DFT results

## CuAu-ordered Ga0.5Al0.5As, antimony at the aluminum position (Sb_Al), an ordered alloy
DD-RSH-CAM results
remark: a charge may not be stable
lower end of the stable charge-state range: -1 e